Calculated properties

| Formula | Symmetry | Case | Method | Remark | CBM effective mass [m₀] |
|---|---|---|---|---|---|
| SnGeSi2O8 | Imm2 | +0.5% uniaxial strain along [010] | rSCAN | - | 0.33 |
| Sb₂S₃ (antimony trisulfide) | C2/m | - | PBE+D3(BJ) | - | 0.23 |
| Ba₃Hf₂O₉Ti | P3̄m1 | - | PBEsol | - | 0.64 |
| KLi2AuO2 | Ama2 | - | vdW-DF-C09 | - | 1.14 |
| ScCu2InO4 | P2/m | - | PBE | - | 0.65 |
| AlN₆Sc₄Y | Cm | - | r2SCAN | - | 0.25 |
| ordered In₀.₅Ga₀.₂₅Al₀.₂₅N | Cm | under uniaxial strain of +0.75% in the [100] direction | PBEsol | - | 0.08 |
| ordered Na₀.₅Li₀.₅PSe₂ | Cm | - | PBEsol+D3 | doubtful: the gap is so narrow that the bands may be inverted | 0.08 |
| ordered MoS₀.₅Se₁.₅ | P3̄m1 | +0.75% (0001) biaxial strain | r2SCAN+rVV10 | doubtful | 0.67 |
| Al4PAsSb2 | Cm | +2% biaxial strain in the (100) plane | PBEsol | - | 0.11 |
| WN₂ (tungsten dinitride) | Fd3̄m | under uniaxial strain of +4.5% in the [001] direction | r2SCAN | doubtful: the result may have an error that comes from the set-up or the analysis | 0.17 |
| GaSc5N6 | Amm2 | -1.5% biaxial strain in the (001) plane, other dimensions held | r2SCAN | - | 0.50 |
| GeO₆Si₂ | C2 | +1.5% uniaxial deformation along [001], cell otherwise fixed | r2SCAN | - | 0.53 |
| cubic CsGeI3 | Pm-3m | - | PBEsol | doubtful: the gap is so narrow that the bands may be inverted | 0.06 |
| Cs3BrI2 | P4/mmm | +1% biaxial strain in the (001) plane | LAK | - | 0.50 |
| Mg4SnSiO8 | F-43m | +3% biaxial strain in the (001) plane, other dimensions held | r2SCAN | - | 0.33 |
| chalcopyrite zinc tin phosphide | I4̄2d | +1.6% (100) biaxial strain | PBEsol | - | 0.06 |
| AsHLi₄ | I4₁/a | under uniaxial strain of -1.5% in the [001] direction | AM05 | - | 0.31 |
| theta-Al2O3 | C2/m | -4.5% biaxial strain in the (001) plane | r2SCAN | - | 0.43 |
| A-type lanthanum oxide | - | -0.75% (101̄0) biaxial strain | WC | doubtful | 1.32 |
| Hf₂O₅Sr₂Te | I422 | at p = 2 GPa | PBEsol | doubtful: the result may have an error that comes from the set-up or the analysis | 0.66 |
| SF₄ (sulfur tetrafluoride) | P2₁2₁2₁ | - | LDA | doubtful | 5.02 |
| HfGeO₄ (hafnium germanate) | I4̄m2 | - | r2SCAN | - | 0.52 |
| Se₅TaV | Pm | - | PBE | doubtful | 2.79 |